First-principles data

DFT (r2SCAN) gives CsRbLiCdF₆ in #216 (remark: doubtful: the cell and its end members may not have kept one structure) an energy of mixing from Rb2LiCdF6 and Cs2LiCdF6 in the Fm-3m structure of 5.158 meV/atom.